Simulation summary

With r2SCAN, we obtain for Zr5Ge4 [#92] (T/K = 600) (remark: metallic, and in good metals electrons carry most of the heat; the lattice part leaves out scattering by electrons, so may be too high) a lattice thermal conductivity along the a axis of 2.6 W/m-K, a lattice thermal conductivity along [010] of 2.6 W/m-K and a lattice thermal conductivity κ_l in the c direction of 2.2 W/m-K.
Calculations on Y3O2(SeO3)2Cl [Pnma] (at 300 K) with r2SCAN yield a lattice thermal conductivity along the a axis within a single 100 nm grain of 1.6 W/m-K, a κ_L along b in a single 100 nm grain of 1.3 W/m-K and a lattice contribution to the thermal conductivity along c within one grain of size 100 nm of 1.5 W/m-K.
Calculations on Ga3BN4 [#8] with r2SCAN (remark: has imaginary modes) yield an optical permittivity ε_opt of 5.39, an optical index n of 2.32, a refractive index anisotropy (Δn) of 0.047, a below-gap reflectance of 0.158, an α_e of 11.3 Å³ per formula unit and a wavenumber of the highest-lying longitudinal polar phonon of 954 cm⁻¹.
With r2SCAN, we obtain for bismuth(III) fluoride [#62] a wavenumber of the highest-lying longitudinal polar phonon of 475 cm⁻¹.
With r2SCAN + spin-orbit coupling, we obtain for Cu2ZrSe2S [C2/m] (remark: The undoped crystal's own electrons and holes change the coefficient by 10 μV/K or more up to 10¹⁸ per cm³ at 600 K and up to 10¹⁹ at 900 K, and the second set's often at heavier doping and lower temperature too. Those values, of which some even have their sign reversed, hang on the gap, and on giving electrons and holes the same relaxation time. r2SCAN usually makes a gap too narrow. HSE06 gives these bands a gap of 1.15 eV) an intrinsic conductivity normalised by the scattering time τ along the axis of highest σ at 300 K of 2.3e-05 ×10¹⁸ per Ω m s, an intrinsic conductivity normalised by the scattering time τ along the axis of highest σ at 600 K of 0.030 ×10¹⁸ per Ω m s, an intrinsic conductivity normalised by the scattering time τ along the axis of highest σ at 900 K of 0.43 ×10¹⁸ per Ω m s, a second-largest principal value of intrinsic σ/τ at 300 K of 6e-06 ×10¹⁸ per Ω m s, a second-largest principal value of intrinsic σ/τ at 600 K of 0.0078 ×10¹⁸ per Ω m s and a second-largest principal value of intrinsic σ/τ at 900 K of 0.11 ×10¹⁸ per Ω m s.
Calculations on negative charge carriers (e⁻) in half-Heusler ThNiSn with r2SCAN + spin-orbit coupling (remark: The undoped crystal's own electrons and holes change the coefficient by 10 μV/K or more up to 10¹⁹ per cm³ at 300 K, up to 10²⁰ at 600 K and up to 10²⁰ at 900 K, and the second set's often at heavier doping and lower temperature too. Those values hang on the gap, and on giving electrons and holes the same relaxation time. HSE06 gives these bands a gap of 0.20 eV) yield a thermopower at 900 K for a doping level of 1e+18 cm⁻³ of -28 uV/K, a thermopower at 900 K for a doping level of 1e+19 cm⁻³ of -40 uV/K, a thermopower at 900 K for a doping level of 1e+20 cm⁻³ of -132 uV/K and a thermopower at 900 K for a doping level of 1e+21 cm⁻³ of -137 uV/K.
With r2SCAN, we obtain for hexagonal niobium disilicide (T/K = 600) a cubic-to-harmonic force ratio in percent at classical thermal displacements of 19, a percent of heat-carrying phonon scattering due to four-phonon processes of 10 and an off-diagonal contribution to lattice thermal conductivity in percent of 2.
Calculations on cobaltous chromate [#63] (T/K = 600) with r2SCAN+U yield a lattice thermal conductivity along the a axis of 5.2 W/m-K, a lattice thermal conductivity along [010] of 3.6 W/m-K and a lattice thermal conductivity κ_l in the c direction of 3.6 W/m-K.
Calculations on negative charge carriers (e⁻) in Y2Ti2O5Se2 [#139] with HSE06 + spin-orbit coupling yield a thermopower at 300 K for a doping level of 1e+18 cm⁻³ of -558 uV/K, a thermopower at 300 K for a doping level of 1e+19 cm⁻³ of -360 uV/K, a thermopower at 300 K for a doping level of 1e+20 cm⁻³ of -169 uV/K and a thermopower at 300 K for a doping level of 1e+21 cm⁻³ of -29 uV/K.
With r2SCAN, we obtain for BaSrGe [Pnma] a Ba-projected ⟨ω_ph⟩ of 64 cm⁻¹, a Sr-projected ⟨ω_ph⟩ of 102 cm⁻¹ and a Ge-projected ⟨ω_ph⟩ of 106 cm⁻¹.
Calculations on lizardite (Mg3Si2O5(OH)4) [#157] with r2SCAN and r2SCAN+rVV10 yield an optical permittivity ε_opt of 2.45, an ε_ion of 2.86, an optical index n of 1.57, a refractive index anisotropy (Δn) of 0.006, a below-gap reflectance of 0.049 and an α_e of 13.7 Å³ per formula unit. Experimentally, it has a size of the birefringence of 0.008 (lizardite, at 589 nm). Experimentally, Mg3Si2O5(OH)4 (chrysotile) has a refractive index of 1.55 (at 589 nm).
With r2SCAN+rVV10, we obtain for CsLiCl2 [#129] a √⟨u²⟩ per Cartesian component for Cs at 298 K of 0.158 Å, a √⟨u²⟩ per Cartesian component for Li at 298 K of 0.172 Å and a √⟨u²⟩ per Cartesian component for Cl at 298 K of 0.158 Å.
With r2SCAN+rVV10, we obtain for SrCaSb [#139] (T/K = 600) a κ_L of 2.1 W/m-K, a κ_L (isotopically pure) of 2.1 W/m-K, a κ_ph with boundary scattering for 100 nm grains of 1.7 W/m-K, a phonon thermal diffusivity D_ph of 1.7 mm²/s, a constant-volume heat capacity of 1.21 MJ/(m³ K) and a heat-capacity-weighted relative anharmonic linewidth (% of phonon frequency) of 3.0.
With r2SCAN, we obtain for Ba6Sc2Al4O15 [#13] (T/K = 300) a phonon frequency below which 50% of the heat is carried for a grain size of 100 nm of 53 cm⁻¹ and a phonon frequency below which 90% of the heat is carried for a grain size of 100 nm of 357 cm⁻¹.
Calculations on Zn2AsPO7 [Cm] with HSE06 yield an optical permittivity ε_opt of 3.08, an optical index n of 1.75, a refractive index anisotropy (Δn) of 0.028, a below-gap reflectance of 0.075 and an α_e of 12.3 Å³ per formula unit.
With r2SCAN, we obtain for BaBiGaO4 [#11] an α_e of 4.36, a polaron binding energy E_pol (electron) of 184 meV, a hole–LO-phonon Fröhlich coupling α_h of 12.2 and a mean polar LO phonon energy of 39 meV.